Simulation summary

| formula | symmetry | system | method | remark | result |
|---|---|---|---|---|---|
| Ba3AsP2 | P-62m | (11-22) surface | r²SCAN+rVV10 | may be polar | γ_surf 0.8 J m-2 |
| Sr6CdSn(BO3)6 | R-3 | - | r²SCANh | without LO-TO splitting | highest optical phonon frequency at Γ 1354 cm⁻¹ |
| SrTi(BO3)2 | R-3 | - | DFT-HSE06 | - | calculated Eg (direct) 4.96 eV |
| boron subarsenide (B6As) | - | - | HSE06, on the structure from r²SCAN+rVV10 | - | ion-clamped dielectric constant from the HSE06 hybrid functional 7.13 |